First-principles data

r2SCAN+rVV10 run on SnNi₂Mg₂ (space group Immm) finished: current spin polarisation (positive for majority spin) = 0.00 %, root-mean-square band velocity at E_F = 6.27 10⁵ m/s, smallest principal plasma frequency = 4.00 eV, bulk resistivity times mean free path, ρ_0λ = 12.6 10⁻¹⁶ Ω m², resistivity × electron MFP, best axis = 8.0 10⁻¹⁶ Ω m², ρλ along the worst axis = 20.4 10⁻¹⁶ Ω m²
r2SCAN run on Ga₃CaBa₃ (space group P6₃/mmc) finished: current spin polarisation (positive for majority spin) = 0.00 %, smallest principal plasma frequency = 1.66 eV, maximum directional plasma frequency ω_p,max = 1.89 eV, bulk resistivity times mean free path, ρ_0λ = 42.1 10⁻¹⁶ Ω m², resistivity × electron MFP, best axis = 38.4 10⁻¹⁶ Ω m², ρλ along the worst axis = 52.2 10⁻¹⁶ Ω m²
r2SCAN run on Tc₃NaAs₂ (space group C2/m) finished: current spin polarisation (positive for majority spin) = 0.00 %, smallest principal plasma frequency = 1.27 eV, maximum directional plasma frequency ω_p,max = 4.37 eV, bulk resistivity times mean free path, ρ_0λ = 19.6 10⁻¹⁶ Ω m², resistivity × electron MFP, best axis = 11.1 10⁻¹⁶ Ω m², ρλ along the worst axis = 99.8 10⁻¹⁶ Ω m²
r2SCAN run on BaAg8Al4 (space group I4/mmm) finished: current spin polarisation (positive for majority spin) = 0.00 %, smallest principal plasma frequency = 4.54 eV, maximum directional plasma frequency ω_p,max = 5.31 eV, bulk resistivity times mean free path, ρ_0λ = 15.6 10⁻¹⁶ Ω m², resistivity × electron MFP, best axis = 12.8 10⁻¹⁶ Ω m², ρλ along the worst axis = 17.5 10⁻¹⁶ Ω m²